First-principles data

CuPtSrAs2 [P4/nmm]; r2SCAN; number of 5d electrons per platinum atom in filled states 8.9; occupied Pt 5d band centre relative to EF -3.98 eV; number of 3d electrons per copper atom in filled states 9.8; occupied Cu 3d band centre relative to EF -2.87 eV; number of 4s electrons per arsenic atom in filled states 1.7; occupied As 4s band centre relative to EF -11.35 eV